Task: estimate the r²SCAN+rVV10 result for the band of the antisymmetric C-H stretch of CH3 bonded to N (the highest in wavenumber of 3 such; 2 modes per cell) at the reacting site after the step Ta(NMe2)5 → Ta(NMe2)4* + NMe2* on bare Ru(0001) (1.0 nm² cell) (remark: the product may have lower forms).
Answer: mean bond distance of the stretching bonds 1.090 angstrom and Cartesian harmonic force constant k coupling the two atoms along their bond 30.1 eV/Å²

Q: What does DFT-PBEsol give for the band of the symmetric C-H stretch of CH3 bonded to Si (3 modes per cell) at the reacting site before the step O-SiMe3* + WF6 → O-WF5* + SiMe3F (earlier: SiMe3(NMe2) binds at O-H and loses NMe2 as HNMe2) on (101) surface of α-cristobalite SiO2 with 4.9 Q³ silanols/nm² (1.6 nm² cell)?
A: The mean bond distance of the stretching bonds is 1.104 angstrom.

Q: What does rev-vdW-DF2 give for the band of the antisymmetric La-O stretch of OH bonded to three La (mixed with the bend of OH bonded to three La; 4 modes per cell) on hydroxylated h-La2O3(0001) (10.0 OH nm⁻²) (1.2 nm² cell) (remark: one of several forms of this termination)?
A: The mean bond distance of the stretching bonds is 2.488 angstrom.

Task: estimate the DFT-PBEsol result for the band of the Al-O stretch of O bonded to Al, In and Zn (mixed with the Zn-O stretch of O bonded to Al, In and Zn; the higher in wavenumber of 2 such; one mode per cell) at the reacting site after the step O-H* + O-AlCl2* → (O)2AlCl* + HCl (earlier: AlCl3 monomer binds at O-H and loses Cl as HCl) on OH-terminated amorphous InGaZnO4 (6.9 OH nm⁻²) (1.2 nm² cell) (remark: one small patch, and a learned potential made the glass; other bonds also changed, which the equation doesn't show; the product may have lower forms).
Answer: mean bond distance of the stretching bonds 1.807 angstrom